Computed values

We ran DFT-r2SCAN on F18Ga3Nb2V (space group P-1, #2) (remark: doubtful: it includes the strain energy of another functional's geometry) and found that its NbGaF6–VGaF6 mixing energy (R-3 endmembers as reference) is 142.5 meV/atom.